bare Cu(111), Al atom (in C4H13AlN; bonded to 2 H and N, and to 3 Cu of the surface) of reacted AlH3(NEtMe2) (split into C4H13AlN (on Cu) and H (on Cu)), coverage 1.14 per nm² by r2SCAN on r2SCAN+rVV10 geometries (remark: other products may be lower) => Bader charge on Al in the ground state 2.05 e, q_Bader(Al) with the core hole (hole charge included) 1.31 e, gain in QTAIM electron population of the adsorbate due to the core hole (exaggerates the charge transfer) 1.38